transition-state theory on r2SCAN+rVV10 gives MoO2Cl2 adsorbed on a full inhibitor layer of phenol (bound by phenol + OH* → C6H5O* + H2O; 4.1 per nm²), less one molecule per cell, on amorphous SiO2 with 4.1×10¹⁴ OH/cm² (1.45 nm² periodic slab, gas held at 10 Pa) (remark: not checked against measurements; one patch of a glass that a learned potential made; the slab has a lower form; with estimated vibrations) a log10 of the equilibrium fractional coverage by the intact molecule, ignoring reactions (400 °C) of -9.0.
transition-state theory on ωB97M-V//r2SCAN+rVV10 gives tris(methylcyclopentadienyl)yttrium adsorbed on a full inhibitor layer of (dimethylamino)trimethylsilane (bound by SiMe3(NMe2) + H* → SiC3H9* + C2H7N; 2.5 per nm²), less one molecule per cell, on amorphous HfO2 with 6.7×10¹⁴ OH/cm² (1.19 nm² periodic slab, gas held at 10 Pa) (remark: not checked against measurements; one patch of a glass that a learned potential made; with estimated vibrations) a log10 of the equilibrium fractional coverage by the intact molecule, ignoring reactions (250 °C) of -2.7.
transition-state theory on r2SCAN+rVV10 predicts that bis(N,N'-diisopropylacetamidinato)cobalt adsorbed on pristine TiN(100) (1.78 nm² periodic slab, gas held at 10 Pa) (remark: not checked against measurements; the adsorbed molecule has a nearly broken bond) has a log10 of the equilibrium fractional coverage by the intact molecule, ignoring reactions (250 °C) of 0.0.